Calculated properties

formula, symmetry, system, theory, remark, maximum zone-center phonon frequency (no LO-TO splitting) [cm-1]
antiperovskite Sc3InN, -, uniaxial [111] strain of -1%, HSE, without LO-TO splitting, 484
HgZn3Se4, P-43m, on the lattice of HgZn3S4, Stillinger-Weber (force field), without LO-TO splitting, 363